Simulation summary

Task: estimate the DFT (r2SCAN) result for a Mg-for-Ba substitution (Mg_Ba) in rhombohedral BTO.
Answer: net atomic charge of Mg from Bader analysis, defect charge state +2 1.78 e and net atomic charge of Mg from Bader analysis, defect charge state 0 1.77 e